C_Ga in zinc-blende GaP (space group F-43m, cubic) was studied in HSE06 (remark: this method missed its lab check), where its highest stable charge equals 1 e and its lowest stable charge equals -1 e. a freestanding HfO₂ membrane with (101) faces and 3 cation layers, derived from the tetragonal P42/nmc polymorph (reference cell for hkl: 3.6 × 3.6 × 5.2 Å, adsorbate loading per face: 4 H₂O per 45 Å²) was studied in r²SCAN+rVV10 (remark: not checked against measurements; it may have no barrier to the lower form; only metastable), where its change from the bulk in the spacing between cation layers 1 and 2 (counted from the surface, mean of both faces) equals 1.7 %. substrate-free 1L 1T-SnS₂ containing an intralayer Co interstitial was studied in rev-vdW-DF2 (remark: the same atoms are lower as another defect; a charge between them is left out, and may be lower; such values missed their lab check), where its transition level above valence band (+2/0) equals 0.24 eV, its transition level below conduction band (+2/0) equals 1.25 eV and its transition level relative to the vacuum level (+2/0) equals -6.71 eV. An O atom (neighbours Ga at 1.81 Å (which has 4 O), Ga at 1.94 Å (5 O), In at 2.07 Å (5 O)) in amorphous InGaZnO4 (defect-free, quenched sample 6, 1 eV broadening, energy scale calibrated to ZnO's measured peak) was studied in r²SCAN with half a core hole (remark: such values missed their lab check; a learned potential made the glass), where its onset of the O K-edge absorption (where the cross-section reaches 0.25 Mb) equals 532.04 eV, its centroid of the O K-edge absorption (over 528 to 548 eV) equals 539.38 eV, its peak energy of the O K-edge absorption (1st of 4 peaks) equals 534.3 eV, its peak energy of the O K-edge absorption (2nd of 4 peaks) equals 536.5 eV, its peak energy of the O K-edge absorption (3rd of 4 peaks) equals 540.5 eV and its peak energy of the O K-edge absorption (4th of 4 peaks) equals 543.3 eV.